unsupported 8-cation-layer (011) slab cleaved from ferroelectric o-HfO2 (Pca21), polar axis along c, each face with 1 extra O in peroxide form per 37 Å² surface cell by one-shot HSE06 on r²SCAN+rVV10 orbitals and geometries (remark: not checked against measurements; it may have no barrier to the lower form; only metastable; the k-mesh can miss a band edge) => ionization energy at the positive polar face 6.26 eV, IP on the negative side of the polarization 7.45 eV, electron affinity of the positive polar surface 1.72 eV, electron affinity E_vac − EC on the side with negative bound polarization charge 2.91 eV, calculated bandgap energy (counting any surface states) 4.54 eV
a free-standing (111) film of 5 cation layers cut from polar orthorhombic (Pca21) ZrO2, polar axis c, with 2 × (F⁻ added on the positive face and O replaced by F on the negative face) per 46 Å² cell by r²SCAN+rVV10 (remark: not checked against measurements; the k-mesh can miss a band edge) => ionization energy at the positive polar face 6.66 eV, IP on the negative side of the polarization 6.64 eV, electron affinity of the positive polar surface 2.41 eV, electron affinity E_vac − EC on the side with negative bound polarization charge 2.40 eV, calculated bandgap energy (counting any surface states) 4.25 eV
substrate-free Hf0.5Zr0.5O2 film 8 cation layers thick, cut parallel to the (001) plane of the monoclinic P21/c crystal, alternating planes of hafnium and zirconium, uptake of 2 H2O per 27 Å² cell on each face by HSE06 on r²SCAN+rVV10 geometries (remark: this method missed its lab check; sensitive to the arrangement of H; the k-mesh can miss a band edge) => E_vac − E_VBM(bulk) on the side with the higher vacuum level 7.19 eV, ionization energy from the bulk VBM at the surface with the lower vacuum level 6.88 eV